Crystal  Symmetry  System  Method  Remark  Result  experimental value
SrGe<sub>8</sub>O<sub>2</sub>  P-3m1  -  DFT-HSE06  -  formation energy -0.78 eV per atom  -
Au<sub>5</sub>Si<sub>3</sub>  C2/m  start: r²SCAN  G0W0@r²SCAN  -  lifetime of electrons at 2 eV by G0W0 13.3 fs; inelastic mean free path of electrons at 2 eV by G0W0 8.1 nm; lifetime of holes at 2 eV by G0W0 11.9 fs; inelastic mean free path of holes at 2 eV by G0W0 4.1 nm; inelastic mean free path of electrons at 5 eV by G0W0 1.8 nm  -
Ti2NbB6  P6/mmm  -  DFT-r2SCAN  -  bulk modulus 274 GPa  -
KPd<sub>2</sub>Se<sub>3</sub>  P-3m1  -  r²SCAN+rVV10, without spin-orbit coupling, at 300 K  -  density-of-states mass of the electrons 2.51 mₑ; density-of-states mass of the holes 4.66 mₑ  -
elpasolite Cs<sub>2</sub>NaYF<sub>6</sub>  Fm-3m  temperature: 300  Boltzmann equation in r²SCAN  -  mean lattice thermal conductivity in r2SCAN at 300 K 1 W/(m K); lattice thermal conductivity in its worst direction at 300 K by the Boltzmann equation in r2SCAN 1.00 W/(m K); ratio of the best direction's lattice thermal conductivity to the worst's at 300 K by the Boltzmann equation in r2SCAN 1.00; mean width of the phonons, as a share of their frequency, at 300 K by the Boltzmann equation in r2SCAN 6.20 %; share of the lattice thermal conductivity that is tunnelling between modes at 300 K by the Boltzmann equation in r2SCAN 22.00 %  -
TiN<sub>3</sub>  P4/mmm  -  DFT-r2SCAN  -  magnetic moment 0.00 μB per atom  -
Zn(OH)<sub>2</sub>·H<sub>2</sub>O  P1  -  DFT-r2SCAN  -  bulk modulus 31 GPa  -
Ruddlesden-Popper Sr<sub>2</sub>TiO<sub>4</sub>  -  -  Meep, on r²SCAN with the gap of HSE06  -  efficiency of a flat lens's zone at 532 nm 33 %  -
Zn<sub>3</sub>As<sub>2</sub>  I4<sub>1</sub>/acd  -  r²SCAN+rVV10  -  shear modulus 32 GPa; Young's modulus 83 GPa  Zn3As2 (phase not stated): Young's modulus = 54 GPa (polycrystal, ultrasonic wave velocities)
BeB<sub>2</sub>O<sub>4</sub>  I-42d  temperature: 300  DFT-r2SCAN  -  lattice thermal conductivity along c at 300 K by the Boltzmann equation in r2SCAN 142.54 W/(m K)  -
CaDy<sub>3</sub>WMn<sub>3</sub>B<sub>16</sub>  Pm  double counting: fixed, bands: r2scan, kelvin: 600  r²SCAN+DMFT at 600 K with a fixed double counting  with mostly assumed scattering  paramagnet's electronic thermal conductivity at 600 K by DMFT 4.6 W/(m K)  -
ErScSeS<sub>2</sub>  Pnma  -  DFT-r2SCAN  -  bulk modulus 72 GPa  -
BeWO<sub>4</sub>  F-43m  -  DFT-r2SCAN  -  electronic permittivity by r2SCAN 2.35  -
Ba<sub>4</sub>Pb<sub>3</sub>Ti<sub>4</sub>Nb<sub>4</sub>O<sub>24</sub>  P-3m1  -  DFT-r2SCAN  -  formation energy -2.91 eV per atom  -
Lu<sub>3</sub>O<sub>4</sub>F  C2/m  -  DFT-r2SCAN  -  volume 12.7 Å³ per atom  -
BaCdPbP<sub>2</sub>  R-3m  temperature: 300  r²SCAN+rVV10  -  lattice thermal conductivity in its best direction at 300 K by the Boltzmann equation in r2SCAN 4.71 W/(m K); mean lattice thermal conductivity with one isotope of each element at 300 K by the Boltzmann equation in r2SCAN 3.64 W/(m K); share of the heat-carrying phonons' scattering that is by four-phonon collisions at 300 K by the Boltzmann equation in r2SCAN 13.2 %; free path beyond which half of the heat is carried at 300 K by the Boltzmann equation in r2SCAN 25.0 nm; lattice thermal conductivity along a at 300 K by the Boltzmann equation in r2SCAN 4.71 W/(m K); lattice thermal conductivity along b at 300 K by the Boltzmann equation in r2SCAN 4.71 W/(m K)  -
ZnInNS  R3m  -  r²SCAN+rVV10  -  formation energy -0.52 eV per atom  -
TlYSiO<sub>4</sub>  Pnma  -  DFT-r2SCAN  -  shear modulus 31 GPa; Young's modulus 84 GPa  -
SrPt<sub>2</sub>AuO<sub>6</sub>  Cmmm  spin-orbit: if heavy  Ziman's formula (on r²SCAN's electron-phonon coupling, with PBEsol's spin-orbit correction)  -  rise of the phonon-limited resistivity with temperature at 300 K in r2SCAN, with any correction for spin-orbit coupling 0.425 % per K  -
ThMo<sub>6</sub>Se<sub>2</sub>S<sub>6</sub>  P-1  temperature: 300  DFT-r2SCAN  -  lattice thermal conductivity in its best direction at 300 K by the Boltzmann equation in r2SCAN 3.97 W/(m K); mean lattice thermal conductivity with one isotope of each element at 300 K by the Boltzmann equation in r2SCAN 3.37 W/(m K); share of the heat-carrying phonons' scattering that is by four-phonon collisions at 300 K by the Boltzmann equation in r2SCAN 6.7 %; free path beyond which half of the heat is carried at 300 K by the Boltzmann equation in r2SCAN 33.4 nm; lattice thermal conductivity along a at 300 K by the Boltzmann equation in r2SCAN 2.94 W/(m K); lattice thermal conductivity along b at 300 K by the Boltzmann equation in r2SCAN 3.36 W/(m K)  -
Ag<sub>2</sub>Au<sub>2</sub>Sn  R-3m  -  r²SCAN+rVV10  -  density 12.97 g/cm³; cohesive energy 3.42 eV/atom; states at Fermi level 0.295 per eV per atom  -
BiZn<sub>2</sub>BF<sub>4</sub>  I-4  wavelength: 580, thickness: 600, diameter: 10, bias: 0.5, gap: HSE06, bands: semilocal  a photodiode's simulation (drift-diffusion, with HSE06's gap and AMSET on r²SCAN's bands)  -  photodiode bandwidth 6.46 GHz; quantum efficiency at 580 nm 98 %; bandwidth-efficiency product 6.34 GHz; saturation current density 106.6 A/cm²  -
C15 PrOs<sub>2</sub>  -  -  r²SCAN, with independent particles  -  film's extinction coefficient k at 193 nm 2.32; film's refractive index n at 193 nm 1.50; thickness for an optical density of 3 at 193 nm 47 nm  -
HfTiO  Cmmm  (131) surface  DFT-r2SCAN  -  surface energy 1.98 J/m²  -